DFT results

| Formula | Case | Method | Remark | Ir vacancy formation energy [eV] | Energy required to form an Ir self-interstitial [eV] |
|---|---|---|---|---|---|
| Ir self-diffusion along the Σ9 (114)[1-10] symmetric tilt grain boundary in fcc Ir | - | DFT-r2SCAN | this method missed its lab check | 1.19 | 2.31 |
| Ir self-diffusion along the coincidence interface of Ir(111) with TiN(001) | 16:11 supercell match, relative rotation 4.3°, with the strain (3.6% and 0.3%) applied to TiN | DFT-r2SCAN | this method missed its lab check; an idealized interface | 1.14 | 3.79 |